Computed values

Task: estimate the r2SCAN+rVV10 result for a surface Hf atom (bonded to 5 F and O, and to O of the adsorbate; 1.8 Å below the adsorbate-free surface's top heavy atom) beside intact adsorbed H2O2 on amorphous HfO2 with 6.7 F per nm² (coverage 0.84 per nm²) (remark: one small patch, and a learned potential made the glass; the surface is metastable, as it has a lower form; a bond of the surface opens).
Answer: minimum bond distance r_min(Hf–F) 1.92 Å, longest Hf–F bond 2.15 Å, d_Hf-O 1.98 Å and bond length between surface Hf and adsorbate O 2.51 Å